Computed values

* ordered KBr0.25Cl0.75 in Im-3m: revPBE (remark: doubtful: it includes the strain energy of another functional's geometry) energy of mixing ΔE_mix (reference states: KCl and KBr, both in space group Pm-3m) 5.411 meV/atom